First-principles data

Within r2SCAN, La<sub>6</sub>MoO<sub>12</sub> (space group R-3) (+1.5% biaxial strain in the (10-10) plane, other dimensions held) is found to have an energy relative to the unstrained structure of 6.296 meV/atom and a mean in-plane stress σ<sub>∥</sub> (positive = tensile) of 4.040 GPa.
Ba<sub>2</sub>PbSnSe<sub>3</sub>S (space group Pm) (+1% uniaxial strain along [001]) was studied in PBEsol (remark: without LO-TO splitting), where its highest-frequency Γ mode without LO–TO splitting equals 190 cm⁻¹.